Simulation summary

Within r²SCAN, CaYPdAu (Amm2) is found to have a wavelength of the reflectance dip of 610 nm and a reflectance at the dip minimum of 47 %.

Zr3NiRhIrAl3 (P-6) was studied in r²SCAN, where its wavelength of the reflectance dip equals 620 nm and its reflectance at the dip minimum equals 54 %.

Within r2SCAN+rVV10, CoPt2Se6 (C2/m) is found to have a wavelength of the reflectance dip of 670 nm and a reflectance at the dip minimum of 41 %.

Within r²SCAN, TbRhIn (P-62m) is found to have a wavelength of the reflectance dip of 610 nm and a reflectance at the dip minimum of 45 %.

Ca3Ag3Al8 (Immm) was studied in r²SCAN, where its wavelength of the reflectance dip equals 600 nm and its reflectance at the dip minimum equals 60 %.

Within r²SCAN, BaSr2LaPt (P4/mmm) is found to have a wavelength of the reflectance dip of 460 nm and a reflectance at the dip minimum of 44 %.

Within r²SCAN, Sr2AgGa4Al3 (P-4m2) is found to have a wavelength of the reflectance dip of 620 nm and a reflectance at the dip minimum of 50 %.

Within r²SCAN, Ca2Ag3AlGe4 (P-4m2) is found to have a wavelength of the reflectance dip of 540 nm and a reflectance at the dip minimum of 42 %.

Sr2Ag5Ga2 (P4/mmm) was studied in r²SCAN, where its wavelength of the reflectance dip equals 660 nm and its reflectance at the dip minimum equals 59 %.

BiTh2N2 (I4/mmm) was studied in r²SCAN, where its wavelength of the reflectance dip equals 680 nm and its reflectance at the dip minimum equals 14 %.

YZrRu2 (P4/mmm) was studied in r²SCAN, where its wavelength of the reflectance dip equals 470 nm and its reflectance at the dip minimum equals 41 %.

Within r²SCAN, Hf3Zr2 (Cmcm) is found to have a wavelength of the reflectance dip of 650 nm and a reflectance at the dip minimum of 57 %.

Hf3Ru2Au (P4/mmm) was studied in r²SCAN, where its wavelength of the reflectance dip equals 430 nm and its reflectance at the dip minimum equals 39 %.

YVGe (P4/nmm) was studied in r²SCAN, where its wavelength of the reflectance dip equals 400 nm and its reflectance at the dip minimum equals 38 %.

Within r²SCAN, HfRhCuIn (F-43m) is found to have a wavelength of the reflectance dip of 580 nm and a reflectance at the dip minimum of 34 %.

Ba3Pd4Bi4 (Immm) was studied in r2SCAN+rVV10, where its wavelength of the reflectance dip equals 500 nm and its reflectance at the dip minimum equals 33 %.

Within r²SCAN, Ba2Mg4InGe3 (P-4m2) is found to have a wavelength of the reflectance dip of 650 nm and a reflectance at the dip minimum of 38 %.

SrLaAgZn (F-43m) was studied in r²SCAN, where its wavelength of the reflectance dip equals 430 nm and its reflectance at the dip minimum equals 33 %.

Within r²SCAN, Y2RuSi2 (P4/mbm) is found to have a wavelength of the reflectance dip of 600 nm and a reflectance at the dip minimum of 42 %.

Within r²SCAN, ZrPtGa (P-62m) is found to have a wavelength of the reflectance dip of 750 nm and a reflectance at the dip minimum of 50 %.

Within r²SCAN, Y2Ag4Zn3 (Fmmm) is found to have a wavelength of the reflectance dip of 550 nm and a reflectance at the dip minimum of 51 %.

ScPdSn (P-62m) was studied in r²SCAN, where its wavelength of the reflectance dip equals 620 nm and its reflectance at the dip minimum equals 50 %.

ScMnCu4Ga2 (P4/mmm) was studied in r²SCAN, where its wavelength of the reflectance dip equals 440 nm and its reflectance at the dip minimum equals 41 %.

Within r²SCAN, CrIrAl5 (P4/mmm) is found to have a wavelength of the reflectance dip of 420 nm and a reflectance at the dip minimum of 44 %.